Formula; Space group; System; Functional; Result
Sn2SrRb2Se4; C2/m; (010) surface plane, 8.4 Å thick; rev-vdW-DF2; electron affinity (EA) 2.90 eV
VNbC; P3m1; neutral Nb vacancy (site 1 of 3), supercell size: 36 atoms; r2SCAN+SOC; density of states within about 0.4 eV of the Fermi energy 0.574 states/eV per atom